C₈H₃BrS₃ in P2₁/c, monoclinic
functional: r2SCAN+rVV10 shifted to the HSE06 gap
b-axis refractive index at 589 nm: 1.80
refractive index at 589 nm nearly normal to the bc plane: 2.16
n (λ = 589 nm, E at 4° to c): 2.34

Ga₄Pt₃IrLa₂ in P-4m2, tetragonal
functional: r2SCAN
shear modulus G: 35.7 GPa
E-modulus: 98.4 GPa
Poisson's ratio (μ): 0.38
crystallographic density D_x: 11.5 g/cm³
bulk modulus −V(∂P/∂V): 134 GPa
elastic anisotropy (universal index): 0.30